Computed values

HSE06 run on monoclinic ZrO2 (P21/c), Mg on Zr's site next to Y on Zr's site, charge 0, spin 1/2, about C1 symmetry, nucleus: Zr with 7 O at 2.06 to 2.32 Å, 2.32 Å from the atom with the most spin (remark: the sign means little, as η is near 1) finished: quadrupole coupling eQVzz/h of ⁹¹Zr = -39.6 MHz, field-gradient asymmetry η = 0.98